Within r2SCAN on r2SCAN+rVV10 geometries, an isolated slab of 2 cation layers cleaved from bulk brookite TiO2 parallel to (010) (indexed with a = 9.2 Å, b = 5.4 Å, c = 5.1 Å, no adsorbates) (remark: not checked against measurements; the film left that phase as it relaxed, and what it became depends on the search; these methods wrongly put other TiO2 phases below rutile) is found to have an energy relative to the bulk rutile (P42/mnm) phase of 643.3 meV per cation.